Computed values

crystal & case & functional & remark & result \\
\hline
aminated m-HfO2(001) with 3.8 bridging NH2/nm² and 3.8 bridging OH/nm² & reaction O-H* + MoCl5 → O-MoCl4* + HCl, 1.06 nm² cell, gas at 10 Pa & transition-state theory on optB88-vdW//r²SCAN+rVV10 & r2SCAN+rVV10 missed its lab check on sticking probabilities; the adsorbed molecule has a nearly broken bond; the slab has a lower form; with estimated vibrations & lg(r_net / s⁻¹) per site, competing pathways excluded, T = 150 °C 4.2; lg(r_net / s⁻¹) per site, competing pathways excluded, T = 250 °C 4.1; lg(r_net / s⁻¹) per site, competing pathways excluded, T = 350 °C 4.1; lg(r_net / s⁻¹) per site, competing pathways excluded, T = 450 °C 4.1 \\
amorphous SiO2 film surface with an areal OH density of 4.1/nm² & reaction Mo(MeCp)(CO)2(NO) → Mo(MeCp)(CO)(NO)* + CO (Mo(MeCp)(CO)2(NO) = dicarbonyl(methylcyclopentadienyl)(nitrosyl)molybdenum) at a full inhibitor layer of acetic acid (bound by AcOH + OH* → C2H3O2* + H2O; 3.4 per nm²), 1.45 nm² cell, gas at 10 Pa & transition-state theory on optB88-vdW//r²SCAN+rVV10 & not checked against measurements; an unconfirmed saddle; one patch of a glass that a learned potential made; the separated products may be too high; the slab has a lower form; with estimated vibrations & lg(r_net / s⁻¹) per site, competing pathways excluded, T = 150 °C -14.3; lg(r_net / s⁻¹) per site, competing pathways excluded, T = 250 °C -12.0; lg(r_net / s⁻¹) per site, competing pathways excluded, T = 350 °C -10.4 \\